First-principles data

LiScO2 (P4_12_12, no. 92) | hybrid DFT (HSE06) | calculated band gap: 5.76 eV
LiTlGe (P6_3mc, no. 186) | MACE-MPA-0 (machine-learned potential) | wavenumber of the lowest-lying optical phonon at the Brillouin zone centre (negative if imaginary): 26.43 cm^-1
InGaAl2N4 (Cm, no. 8), neutral N(Ga) defect, 32-atom supercell, elemental reference states | DFT (PBEsol) | ΔEf: 6.39 eV
TaNbFe4Al2 (R-3m) | optB88-vdW (remark: doubtful: the gap is so narrow that the bands may be inverted) | directional harmonic mean hole mass ⟨1/mh*⟩⁻¹: 0.506 m_0
WMoS2Se2, sheet | hybrid DFT (HSE06) (remark: doubtful) | EA: 4.21 eV
NaI (Fm-3m), neutral I vacancy, 32-atom cell, Na-rich | DFT (PBEsol) | ΔEf: 0.80 eV
hcp Ni, (0001) slab, 8.0 Å slab | vdW-DF-C09 (remark: doubtful: it includes the strain energy of another functional's geometry) | surface energy σ: 2.75 J/m^2; vs observed: Ni (Fm-3m): mean surface energy 2.28 J/m² (crystal-vapor)
AgCuI2 (P2_1/m, no. 11), two-dimensional (2D) nanosheet, layer count 1 | PBE+D3 (remark: doubtful: it includes the strain energy of another functional's geometry) | E_f: -0.22 eV per atom
InGaSc2N4 (P3m1, no. 156), Sn(Ga) defect, substituted fraction x = 1/4 | DFT (PBE) (remark: doubtful: it includes the strain energy of another functional's geometry) | substitution energy E_sub: 1.61 eV
NbW (Cmmm, no. 65), (010) slab, 9.0 Å slab | DFT-LDA | surface energy σ: 3.01 J/m^2
TiHf2NbO8 (C2/m, no. 12) | DFT (PBE) (remark: doubtful) | density of states within about 0.4 eV of the Fermi energy: 0.296 states/eV per atom | spin polarization near the Fermi level: 63.14 %
1T-NiTe2, (10-10) slab, 6.6 Å slab | DFT (PBEsol) (remark: doubtful) | density of states within about 0.2 eV of the Fermi energy: 0.320 states/eV per atom
ordered Ge0.5Si0.5O2 (P2_1/c, no. 14), (010) slab, 6.5 Å slab | DFT (PBE) | ionization potential: 8.63 eV
WSeS (P-6m2, no. 187), Te(S) defect, substituted fraction x = 1/8 | DFT-LDA (remark: doubtful: it includes the strain energy of another functional's geometry) | substitution energy E_sub: 1.40 eV
PtNiCu2 (Cm) | DFT (PBEsol) | E_f: -0.05 eV per atom
CsICl2 (R-3m, no. 166) | HSE06@PBE | calculated band gap: 3.17 eV